Calculated properties

| Formula | Symmetry | System | Method | Result |
|---|---|---|---|---|
| CdLi2SeSnTe3 | Cm | - | r2SCAN meta-GGA | heat of formation -0.73 eV/atom |
| Nb2Pd | I4/mcm | ε_biax = -2.4% in the (001) plane, all other strains zero | HSE06 hybrid DFT | near-Fermi-level density of states (DOS, window half-width ≈ 0.2 eV) 0.854 states/eV per atom; strain energy Es 31.39 meV/atom; average in-plane stress (σxx + σyy)/2 (tensile > 0) -12.81 GPa |
| BaCuP | P6_3/mmc | - | r2SCAN meta-GGA | heat of formation -0.89 eV/atom |
| C2O6SrZn | R-3 | - | SevenNet-l3i5+D3(BJ) (machine-learned potential) | B0 87 GPa |